| formula | space group | system | method | remark | result |
|---|---|---|---|---|---|
| near-interface N dangling bond back-bonded to two Si and one Ga for Si3N4 on polar GaN faces | - | interface 1 between GaN (Ga face, (0001)) and amorphous Si3N4, 1.4 Å into the Si3N4 | HSE06 | one site in one model; the glass itself may hold the carrier; this method missed its lab check | vertical transition level relative to the valence band maximum of GaN, q = 0 → -1 1.50 eV; E_relax after vertical transition (0 → -1) 0.90 eV; ΔQ between the relaxed geometries of charge states 0 and -1 1.9 amu^½ Å |
| the reaction CH2CC* → CH2* + C2* on Cu(111) | - | - | harmonic transition-state theory on r2SCAN+rVV10//rev-vdW-DF2 | the same calculation in rev-vdW-DF2 missed its lab check on barriers | log₁₀ of the forward rate constant kf (s⁻¹) at 200 °C -7.7; log₁₀ of the forward rate constant kf (s⁻¹) at 300 °C -4.1; log₁₀ of the forward rate constant kf (s⁻¹) at 400 °C -1.6; log10 of the reverse rate coefficient in s⁻¹ per surface site at 300 °C, for unit coverages of the reacting species 5.6 |
| amorphous gallium-zinc oxide (1:2 Ga:Zn) | - | O atom (of those within 4 Å) whose 1s level changes most at an O vacancy holding one H (charge +1) | LAK on r2SCAN geometries | such values missed their lab check; a learned potential made the glass; some sites include a lasting rearrangement of the glass | average absolute ¹⁷O quadrupole coupling constant C_Q for 5 sites 3.17 MHz; minimum magnitude of the ¹⁷O quadrupolar coupling constant C_Q over 5 sites 1.71 MHz; unsigned ¹⁷O QCC (C_Q), max. over 5 sites 5.55 MHz; variability (1 SD) in the magnitude of the ¹⁷O QCC (C_Q) across 5 sites 1.63 MHz |
| wurtzite ZnO | - | carbon substituting for zinc, orientationally averaged, 1×10²⁰ cm⁻³ defects in the +2 charge state, C displaced from the lattice site on relaxation, without phonon–carrier scattering | r2SCAN + T-matrix and Boltzmann transport | this method missed its lab check on dopants that give free carriers; rough, as an atom is too loosely held to be harmonic | κ_lat at room temperature with the defects modeled as pure mass disorder 42.7 W/m·K |
| gaseous Si(vinyl)⁻ | - | triplet, anion of: vinylsilicon | B2GP-PLYP-D3(BJ)//ωB97X-D3(BJ) | the singlet is spin-contaminated, so the true gap is probably about twice this | E(singlet) − E(triplet) 0.19 eV |
| clean Ru(0001) | - | reaction Ru(chd)(CO)3 → C9H7O3Ru* + H* (by C-H scission; Ru(chd)(CO)3 = tricarbonyl(1,3-cyclohexadiene)ruthenium) at a full inhibitor layer of 3-hexyne (bound by hexyne → C6H9* + ½ H2; 3.2 per nm²), less one molecule per cell,, 10 Pa gas pressure, 1.57 nm² cell | transition-state theory on rev-vdW-DF2//r2SCAN+rVV10 | not checked against measurements; with estimated vibrations | lg(k/s⁻¹) for the reaction starting from the adsorbed state, 250 °C -1.8 |
| amorphous 2:1:2 indium-gallium-zinc oxide | - | Zn atom (bonded to 4 O; 3.46 Å from the defect) at interstitial H (charge -1; as H on metal; nearest metals Zn at 1.6 Å, Ga at 1.8 Å, In at 3.0 Å, Zn at 3.5 Å and In at 3.5 Å) | r²SCAN | such values missed their lab check; a learned potential made the glass; usually not the lowest form at this charge; includes a lasting rearrangement of the glass | ⁶⁷Zn NQCC (C_Q) 32.3 MHz; quadrupolar asymmetry parameter ηQ 0.58 |
| gas-phase electron-impact dissociative ionization e + SnF4(NH3) → SnF3(NH3)⁺ + F + 2e | - | - | PBE0-D3(BJ)//ωB97X-D3(BJ) | not checked against measurements | thermochemical reaction threshold ΔE(0 K) 12.39 eV |
| a-SiO2 surface covered with fluorine at 4.1 atoms/nm² | - | reaction MoCl5 → MoCl4* + Cl* (opening one of the surface's Si-O bonds), surface cell area 1.45 nm² | optB88-vdW//r2SCAN+rVV10 | r2SCAN+rVV10 missed its lab check on barriers; one patch of a glass that a learned potential made; the slab has a lower form | activation energy Ea referenced to the adsorbed state 1.35 eV; ETS − E(separated reactants) 0.52 eV |
| short-circuited metal-insulator-metal stack (metal: Ir(001), insulator: wurtzite AlN(0001)) | - | 8-cation-layer film, fcc Ir electrodes strained to the film's lattice, monodomain, sharp interfaces | PBEsol with a finer k-mesh on r2SCAN+rVV10 geometries | the same calculation in r2SCAN+rVV10 missed its lab check; includes any change in the interface's bonding | change in electron Schottky barrier height on polarization reversal (P away from minus toward the electrode) -0.50 eV |
| amorphous 5:1:3 indium-gallium-zinc oxide | - | metal with a share of the trapped electrons at an O vacancy (charge 0) | r²SCAN | such values missed their lab check; a learned potential made the glass; some sites may ionize in a larger cell | absolute ⁶⁷Zn C_Q (mean of 5 sites where that metal is Zn) 23.4 MHz; smallest absolute ⁶⁷Zn quadrupole coupling constant C_Q among 5 sites occupied by Zn 10.4 MHz; highest absolute value of C_Q(⁶⁷Zn) across 5 Zn-occupied sites 30.5 MHz; spread (1 s.d.) in the absolute value of the nuclear quadrupole coupling constant C_Q of ⁶⁷Zn among 5 sites where the atom is zinc 8.4 MHz |
| monoclinic HfO2 | P21/c | hafnium vacancy paired with an oxygen vacancy, charge -1, spin 1/2, on the O site with 3 Hf at a mean 2.08 Å, about C1 symmetry, nucleus: O with 3 Hf at 2.04 to 2.11 Å, 2.55 Å from the atom with the most spin | PBEsol on HSE06 geometries | this charge is never the stable one | Fermi contact hyperfine coupling a_iso of ¹⁷O -2.31 MHz; electron–nuclear dipolar coupling constant T for ¹⁷O (A∥ = A_iso + 2T) -5.22 MHz; N↑ − N↓ in the atom's Voronoi cell 0.030 electrons |
| amorphous 2:2:1 indium-gallium-zinc oxide | - | O atom (bonded to 3 In and 1 Zn; 3.00 Å from the defect) at interstitial H (charge -1; as H on metal; nearest metals In at 1.9 Å, In at 2.0 Å, In at 2.8 Å, In at 3.1 Å and In at 3.4 Å) | r²SCAN | not checked against measurements; a learned potential made the glass; usually not the lowest form at this charge; without the cell's charged background, about 0.2 eV higher per unit of positive charge; with the core hole its sign may differ | initial-state O 1s binding energy relative to the average for oxygen in the defect-free film -0.33 eV; O 1s binding energy shift in the initial-state approximation, relative to the same atom without the defect -0.11 eV |
| CH4 adsorbed on the Ni(111) surface | - | - | RPBE//rev-vdW-DF2 | the same calculation in rev-vdW-DF2 missed its lab check | adsorption energy (negative values indicate binding) 0.08 eV |
| gaseous IrO2Cl | - | name: chlorodioxoiridium | r2SCAN-D4//ωB97X-D3(BJ) | not checked against measurements; the double hybrid and the other functionals disagree | VIE 10.25 eV |
| polar orthorhombic ZrO2 whose cation sites are 6.25% Y and 3.12% Ge, with 1.56% of the O sites vacant to compensate | - | unstressed, one Zr29Y2GeO63 SQS, +P to −P along the lowest unconstrained path located, 32 f.u. switched | HSE06 on r2SCAN+rVV10 geometries | not checked against measurements | energy barrier for polarization reversal 23.9 meV per formula unit |